Calculated properties

Crystal & Symmetry & Method & Result \\
\hline
rhombohedral Rh2AgB & R-3m & r2SCAN meta-GGA & absolute value of the nuclear quadrupole coupling constant of boron 0.377 MHz; highest B NQR frequency 0.189 MHz \\
hexagonal Hf2BiAs & P63/mmc & r2SCAN meta-GGA & absolute value of the nuclear quadrupole coupling constant of bismuth 89.5 MHz; highest Bi NQR frequency 14.9 MHz; principal component of the electric field gradient at the arsenic site 0.45 ×10²¹ V/m²; As quadrupolar asymmetry parameter η_Q 0.00; absolute value of the nuclear quadrupole coupling constant of arsenic 3.42 MHz; highest As NQR frequency 1.71 MHz \\
Tl2PbHfCl8 & P2/m & r2SCAN+rVV10 & absolute value of the nuclear quadrupole coupling constant of hafnium 1051 MHz; highest Hf NQR frequency 222 MHz \\
NiPdO3 & R-3 & r2SCAN+U & absolute value of the nuclear quadrupole coupling constant of oxygen 6.93 MHz; highest O NQR frequency 2.07 MHz \\
monoclinic LiVMoO6 & Cm & r2SCAN meta-GGA & absolute value of the nuclear quadrupole coupling constant of vanadium 6.01 MHz; highest V NQR frequency 1.23 MHz; principal component of the electric field gradient at the molybdenum site 7.90 ×10²¹ V/m²; Mo quadrupolar asymmetry parameter η_Q 0.96; absolute value of the nuclear quadrupole coupling constant of molybdenum 4.20 MHz; highest Mo NQR frequency 1.12 MHz \\
tetragonal MnSbO & P4/nmm & r2SCAN+rVV10 & absolute value of the nuclear quadrupole coupling constant of antimony 356 MHz; highest Sb NQR frequency 107 MHz; principal component of the electric field gradient at the oxygen site -4.60 ×10²¹ V/m²; O quadrupolar asymmetry parameter η_Q 0.00; absolute value of the nuclear quadrupole coupling constant of oxygen 2.85 MHz; highest O NQR frequency 0.854 MHz \\
orthorhombic CaLaPdGa & Amm2 & r2SCAN meta-GGA & absolute value of the nuclear quadrupole coupling constant of lanthanum 12.5 MHz; highest La NQR frequency 2.67 MHz; principal component of the electric field gradient at the palladium site 13.9 ×10²¹ V/m²; Pd quadrupolar asymmetry parameter η_Q 0.02; absolute value of the nuclear quadrupole coupling constant of palladium 221 MHz; highest Pd NQR frequency 66.4 MHz \\
monoclinic Ta3VMo & C2/m & r2SCAN meta-GGA & absolute value of the nuclear quadrupole coupling constant of molybdenum 0.279 MHz; highest Mo NQR frequency 0.082 MHz \\
tetragonal CsRbIn2Br8 & I-4 & r2SCAN+rVV10 & absolute value of the nuclear quadrupole coupling constant of rubidium 1.19 MHz; highest Rb NQR frequency 0.593 MHz \\
hexagonal Hf3Pt2AuZn3 & P-62m & r2SCAN meta-GGA & absolute value of the nuclear quadrupole coupling constant of zinc 9.08 MHz; highest Zn NQR frequency 2.43 MHz \\
Ca2PtZn6 & P-3m1 & r2SCAN meta-GGA & absolute value of the nuclear quadrupole coupling constant of zinc 10.2 MHz; highest Zn NQR frequency 2.82 MHz \\
trigonal Rb3Li2TiF9 & P-3m1 & r2SCAN meta-GGA & absolute value of the nuclear quadrupole coupling constant of titanium 0.804 MHz; highest Ti NQR frequency 0.172 MHz \\